When InGa7AsP7 (space group Pmm2, no. 25) (short dopant–dopant distance) is calculated with hybrid DFT (HSE06), the theoretical widest band gap in the vicinity of the Fermi level is 2.085 eV and the theoretical electronic gap between occupied and empty levels is 2.085 eV. When Au2Al (space group Cmc21, no. 36) is calculated with hybrid DFT (HSE06), the electronic DOS in a window of about ±0.2 eV centered on the Fermi energy is 0.227 states/eV per atom. We ran hybrid DFT (HSE06) on the (11-20) facet of InSbO3 (space group R3m, no. 160) (11.9-Å-thick slab) (remark: doubtful: the cells may differ in a second way, such as a distortion that only some of them made, so their differences needn't come from the stated change) and found that its ionisation energy is 7.5 eV. We ran DFT (r2SCAN) on InAl5As2Sb4 (space group P3m1, no. 156) and found that its cell length a is 4.295 Å and its length of lattice vector c is 21.09 Å. We ran DFT (r2SCAN) on the (110) facet of Rb2VF2Cl4 (space group C2/m, no. 12) (16.8-Å-thick slab) and found that its conduction band minimum below the vacuum level is 5.2 eV. When Re3S3Se2Te (space group Cm, no. 8) is calculated with DFT-LDA, the electronic DOS in a window of about ±0.4 eV centered on the Fermi energy is 0.416 states/eV per atom. We ran HSEsol on the (001) facet of Ni4ZnO5 (space group Immm, no. 71) (21.9-Å-thick slab) (remark: not the ground state; doubtful: this k-mesh is coarse for a metal) and found that its ionisation energy is 5.2 eV. We ran HISS on a Ca atom occupying a Cu lattice site in SrCu2O3 (space group Cmmm, no. 65) (1-in-12 replacement) and found that its electronic DOS in a window of about ±0.4 eV centered on the Fermi energy is 0.220 states/eV per atom. We ran DFT (PBEsol) on a Hg atom occupying an Al lattice site in Ru2FeAl (space group P4/mmm, no. 123) (1-in-8 replacement) and found that its cell length a is 4.177 Å, its length of lattice vector c is 2.979 Å, its ⟨dNN⟩ (dopant site, 8-fold coordination) is 2.641 Å and its atomic volume change ΔΩ/Ω0 is 1.902 %. When the (11-20) facet of barium hexafluorosilicate (space group R-3m, no. 166) (14.4-Å-thick slab) is calculated with hybrid DFT (HSE06), the surface energy σ is 0.3 J/m². When the (100) facet of Pd3Sn (space group I4/mmm, no. 139) (8.1-Å-thick slab) is calculated with SOGGA, the WF is 4.6 eV. We ran DFT (PBEsol) on Ga substituting for Sn in ScCuSnSe2Te (space group Cmcm) (1 in 6) and found that its substitution energy E_sub is 0.2 eV. We ran MACE-MPA-0 (machine-learned potential) on a neutral Ga antisite on the Mn site in MnCo3Ga2 (space group Cmmm, no. 65) (relative to the pure elements, supercell of 24 atoms) and found that its formation energy is -0.4 eV. We ran TM on the (101) facet of AgTlI2 (space group I4/mcm, no. 140) (11.1-Å-thick slab) (remark: doubtful: it includes the strain energy of another functional's geometry) and found that its surface energy σ is 0.2 J/m². We ran r2SCAN+SOC on the (100) surface of YScSb (space group P4/nmm) (10.7 Å film) and found that its surface energy σ is 1.2 J/m². When Zn substituting for Ge in V5B2Ge (space group Fmmm) (1 in 4) is calculated with DFT (PBEsol) (remark: doubtful: it relaxed to a cell whose proportions differ from the given one's by over 8%), the substitution energy E_sub is 2.3 eV.